First-principles data

crystal  space group  system  method  remark  result
orthorhombic Sc2WBiO8  Cmmm  -  HSE06 hybrid DFT  -  theoretical band gap 0.00 eV
Cs3RbBa4As2Sb2  I4mm  -  PET-OMat-S (machine-learned potential)  -  highest Γ-point phonon frequency of the simulation cell 116.4 1/cm
tetragonal FeCo2Pt  P4mm  (110)-oriented surface, d_slab = 3.7 Å  DFT (PBEsol)  -  total magnetic moment per atom 1.77 Bohr magnetons per atom
Sn2PtS5Se  -  neutral S vacancy (site 3 of 5) in a sheet, 27-atom cell  DFT-LDA  doubtful  ionization potential (IP) 5.64 eV
LuNbO4  C2/m  (001) surface, 13.5 Å film  HSE06 hybrid DFT  -  theoretical minimum direct band gap 5.237 eV
Mn2AlSi  P4/mmm  (110) surface, 4.1 Å film  r2SCAN meta-GGA  -  total magnetic moment per atom 1.62 Bohr magnetons per atom
Mg2Pd3Zn4  C2/m  (010) surface, 5.9 Å film  optB88-vdW  doubtful: it includes the strain energy of another functional's geometry  surface formation energy 1.44 J/m²
hexagonal Ti3FePd12  P-6m2  neutral Pd-site vacancy (next to 2 Fe, 8 Pd and 2 Ti), relative to the pure elements, supercell of 48 atoms  PET-OMat-S (machine-learned potential)  -  E_form 1.87 eV
tetragonal Tb2BiO2  I4/mmm  (100)-oriented surface, d_slab = 5.8 Å  DFT (PBEsol)  -  average DOS within approximately ±0.2 eV of the Fermi level 2.873 states/eV per atom; spin polarisation of the electronic states near the Fermi level -91.74 %; maximum site-projected spin moment 5.817 μ_B
monoclinic TiS3  P21/m  Ir substitutional on S (site 2 of 3), 1 in every 24 substituted  DFT-LDA  doubtful: it includes the strain energy of another functional's geometry  substitutional energy 2.77 eV
Sc4C2SSe  P-6m2  P substituting for C, 1 in 8  DFT (PBEsol)  -  substitutional energy -1.40 eV
Ta2VO6  C2/m  (010) surface, 5.6 Å film  r2SCAN meta-GGA  doubtful: two programs disagree under PBEsol  total magnetic moment per atom 0.33 Bohr magnetons per atom